Simulation summary

We ran PBE on the point defect Bi$_{\mathrm{Cd}}$ in ordered Cd$_{0.5}$Zn$_{0.5}$O [P3m1, No. 156] (substituted fraction x = 1/9) (remark: doubtful: it includes the strain energy of another functional's geometry) and found that its ΔE$_{sub}$ is 0.90 eV. When a (11$\bar{2}$0) slab of CuNaCl$_{2}$ [P3m1, No. 156] (film 8.1 angstroms in thickness) is calculated with r²SCAN+D3(BJ), the ionization potential (IP) is 4.51 eV. We ran PET-OMAD-S (machine-learned potential) on a (001) slab of Ta$_{2}$ZrC$_{3}$ [Immm, No. 71] (film 14.5 angstroms in thickness) and found that its surface energy is 4.09 J m⁻². We ran PET-OMAD-S (machine-learned potential) on PdTeSe [P3m1] and found that its atomic volume is 21.3 Å3/atom. When a (010) slab of BiInAg [Imm2, No. 44] (film 4.2 angstroms in thickness) is calculated with PET-MAD-S 1.6 (machine-learned potential), the surface energy is 0.32 J m⁻². We ran r2SCAN on a (010) slab of NbTaO$_{5}$ [Cm, No. 8] (film 9.6 angstroms in thickness) and found that its conduction band minimum below the vacuum level is 4.03 eV. When NbTi$_{2}$N$_{3}$ [Immm, No. 71] is calculated with PBE, the length of lattice vector a is 3.037 Å, the lattice parameter b is 4.312 Å, the c-axis length is 9.169 Å, the ρ is 6.379 g/cc, the nearest-neighbor distance averaged over all atoms is 2.128 Å and the minimum atomic pair distance r$_{min}$ is 2.117 Å. When a sheet of Fe$_{2}$PBr [P4mm, No. 99] (3-layer-thick film) is calculated with PBE+D3(BJ), the cleavage energy E$_{cl}$ is 0.56 J m⁻². We ran PBE on the point defect S$_{\mathrm{i}}^{×}$ in NbSF$_{2}$ [P4/mmm, No. 123] (simulation box of 32 atoms) (remark: doubtful) and found that its electronic density of states near the Fermi level (within about 0.4 eV) is 0.433 states/eV per atom. When a neutral P-on-Al antisite in AlP [Imm2] (under -1% of biaxial strain in the (110) plane, 32-atom cell, Al-rich) is calculated with PBE (remark: doubtful: it includes the strain energy of another functional's geometry), the E$_{f}$ is 4.34 eV. When Ga$_{2}$AlInO$_{6}$ [R3, No. 146] is calculated with PBEsol, the ρ is 6.168 g/cc, the nearest-neighbor distance averaged over all atoms is 1.937 Å, the length of lattice vector a is 5.078 Å, the c-axis length is 13.64 Å, the average nearest-neighbor distance around Ga (CN = 6) is 2.022 Å and the average nearest-neighbor distance around Al (CN = 6) is 1.932 Å. When the point defect V$_{\mathrm{N}}^{×}$ in AlMg$_{2}$N$_{2}$I [I$\bar{4}$m2, No. 119] (30-atom simulation cell, with respect to the elemental phases) is calculated with PBEsol, the E$_{f}$ is 3.56 eV. When the point defect Cu$_{\mathrm{Zn}}$ in ordered Mg$_{0.5}$Zn$_{0.5}$O [Pmn2$_{1}$, No. 31] (substituted fraction x = 1/8) is calculated with PBE, the length of lattice vector a is 3.304 Å, the lattice parameter b is 5.686 Å, the c-axis length is 5.221 Å, the average bond length at the dopant site (4 nearest neighbors) is 2.014 Å and the lattice volume change on a per-atom basis is -0.133 %. We ran PBE on HgCu$_{2}$SiSe$_{4}$ [I$\bar{4}$, No. 82] and found that its length of lattice vector a is 5.723 Å and its c-axis length is 11.46 Å. We ran PET-MAD-S 1.6 (machine-learned potential) on Cs2PtH3F3 [Fmm2] and found that its atomic volume is 19.6 Å3/atom. When fcc strontium is calculated with WC, the electronic density of states near the Fermi level (within about 0.4 eV) is 1.278 states/eV per atom. When the (010) surface of Sc2TiSiO7 [Cm] (4.4 Å film) is calculated with RPBE (remark: doubtful: it includes the strain energy of another functional's geometry), the surface energy is 1.23 J m⁻². We ran EAM (force field) on Fe3CoPdNi [Cm] and found that its Hill-averaged shear modulus G$_{H}$ is 43.08 GPa, its Young's modulus (Voigt–Reuss–Hill average) is 117.7 GPa, its VRH Poisson's ratio is 0.366, its longitudinal acoustic velocity (polycrystalline average) is 4.772 km/s, its v$_{t}$ (polycrystal) is 2.196 km/s and its Debye temperature from elastic wave velocities is 320.6 K. When a (001) slab of C49 titanium disilicide (film 5.3 angstroms in thickness) is calculated with PBEsol, the surface energy is 1.93 J m⁻². When a (11$\bar{2}$0) slab of PdRb$_{2}$C$_{2}$ [P$\bar{3}$m1, No. 164] (film 5.3 angstroms in thickness) is calculated with revPBE (remark: doubtful: it includes the strain energy of another functional's geometry), the surface energy is 0.16 J m⁻². When BAlSb2 [R3m] is calculated with MACE-MPA-0 (machine-learned potential), the atomic volume is 23.9 Å3/atom. When Pb substituting for Sb in SbSBr [Pnma] (25% Pb) is calculated with PBE+D3(BJ), the length of lattice vector a is 8.431 Å, the lattice parameter b is 3.887 Å, the c-axis length is 9.701 Å, the average bond length at the dopant site (5 nearest neighbors) is 2.947 Å and the lattice volume change on a per-atom basis is 1.682 %. We ran vdW-DF2 on PdNi7Ge4Si4 [Pm] and found that its electronic density of states near the Fermi level (within about 0.4 eV) is 0.309 states/eV per atom. We ran PBEsol on a (11$\bar{2}$0) slab of SiC (silicon carbide) [R$\bar{3}$m, No. 166] (film 9.2 angstroms in thickness) (remark: doubtful: it includes the strain energy of another functional's geometry) and found that its surface energy is 2.61 J m⁻². When SiC (hexagonal, P63mc) is measured, the mean surface energy is 3 J/m². We ran SevenNet-0 (machine-learned potential) on a (010) slab of PbSnSi$_{4}$Ge$_{6}$ [Cm, No. 8] (film 6.1 angstroms in thickness) and found that its surface energy is 0.69 J m⁻². When ZrTiCN [P4mm, No. 99] is calculated with r2SCAN, the length of lattice vector a is 3.181 Å and the c-axis length is 8.973 Å. We ran PBE on the point defect O$_{\mathrm{i}}^{×}$ in LiBC (lithium borocarbide) [P6$_{3}$/mmc, No. 194] (simulation box of 54 atoms) and found that its maximum change in position of a host atom is 0.265 Å. We ran HSE06@PBE on a sheet of ordered GaTe$_{0.5}$Se$_{0.5}$ and found that its calculated band-gap energy is 2.10 eV. When a (11$\bar{2}$0) slab of Zn$_{2}$Cd$_{3}$S$_{3}$Se$_{2}$ [R3m, No. 160] (film 6.1 angstroms in thickness) is calculated with PBE, the calculated smallest direct gap is 1.849 eV. When Mg$_{2}$SiGeN$_{4}$ [Pc, No. 7] is calculated with PET-OMat-S (machine-learned potential), the K$_{0}$ is 157 GPa. When a (100) slab of TiZrSr$_{2}$O$_{6}$ [I4/m, No. 87] (film 8.4 angstroms in thickness) is calculated with PBE+U, the calculated smallest direct gap is 3.209 eV. We ran rSCAN on the point defect V$_{\mathrm{W}}^{×}$ in MoW$_{2}$Si$_{6}$ [C222, No. 21] (36-atom simulation cell, with respect to the elemental phases) (remark: doubtful: it includes the strain energy of another functional's geometry) and found that its E$_{f}$ is 2.48 eV.